Computed values

formula & case & functional & remark & core-level shift (CLS) of Si 2p3/2 relative to the Si atom with 3 C and one Cl as nearest neighbors in the free Me3SiCl molecule [eV] \\
\hline
HfO₂ (amorphous, bare surface) & Si atom (in C3H9Si; bonded to 3 C, and to O of the surface) of reacted SiMe3Cl (split into C3H9Si (on O) and Cl (on Hf)), θ = 0.84 nm⁻² & HSE06 ΔSCF on r2SCAN+rVV10 geometries & not checked against measurements; one small patch, and a learned potential made the glass; other products may be lower & -0.95 \\